BAs in F-43m, antiphase boundary on (110), after sliding sideways from the ideal structure, with 2×10²⁰ free holes per cm³ by PBEsol on r2SCAN geometries (remark: not checked against measurements) -> fault energy 281 mJ/m²
HfCp(NMe2)3 adsorbed on bare Si(100), with buckled dimers (p(2×2)), adsorbed without dissociation, 0.85/nm² by r2SCAN+rVV10 (remark: partly dissociated, with a bond stretched by over 18%; some Bader basins are ill defined) -> net Bader charge on the adsorbate -0.37 e
gas-phase reaction MoO2F2 → MoO2F + F by r2SCAN-D4//PBE0-D3(BJ) -> reaction enthalpy at 298 K 563.9 kJ/mol
CH3CH2OH* + N(CH3)2* → HN(CH3)2* + CH3CH2O* on Mo(110) by harmonic transition-state theory on RPBE//rev-vdW-DF2 -> log10 of the forward rate constant in s⁻¹ (200 °C, per site at unit coverages) 7.9, log10 of the forward rate constant in s⁻¹ (300 °C, per site at unit coverages) 8.7, log10 of the forward rate constant in s⁻¹ (400 °C, per site at unit coverages) 9.3, log10 of the backward rate constant in s⁻¹ (300 °C, per site at unit coverages) 1.2
adsorbed HI on clean TiN(100), adsorbed without dissociation, 0.86/nm² by r2SCAN+rVV10 (remark: this method missed its lab check; the program warned about an electronic state; at best metastable, as a reacted form is lower in r2SCAN+rVV10) -> adsorption energy (negative if bound) -0.43 eV
dissociation of adsorbed Al(N(CH3)2)Cl2 into adsorbed Al(N(CH3)2)Cl and Cl on Al/Rh-terminated RhAl(110) by harmonic transition-state theory on optB88-vdW//rev-vdW-DF2 (remark: the same calculation in rev-vdW-DF2 missed its lab check on barriers) -> log10 of the forward rate constant in s⁻¹ (200 °C) 11.2, log10 of the forward rate constant in s⁻¹ (300 °C) 11.5, log10 of the forward rate constant in s⁻¹ (400 °C) 11.7, log10 of the backward rate constant in s⁻¹ (300 °C, per site at unit coverages) 10.2, log10 of the reaction probability per collision from the gas (300 °C) 0.0
gas-phase dissociative electron attachment e⁻ + SnF4(PMe3) → SnF3(PMe3) + F⁻ by PBE0-D3(BJ)//ωB97X-D3(BJ) (remark: not checked against measurements) -> thermochemical threshold energy at 0 K 1.51 eV
magnesium–germanium neutral-atom pair in isolation, lowest state found, E(AB) − E(A) − E(B) by scalar-relativistic CCSD(T) (remark: not checked against measurements) -> interaction energy (0.5 Å apart) 768.2 eV, interaction energy (0.6 Å apart) 454.1 eV, interaction energy (0.7 Å apart) 270.6 eV, interaction energy (0.8 Å apart) 160.7 eV, interaction energy (0.9 Å apart) 98.57 eV, interaction energy (1 Å apart) 63.14 eV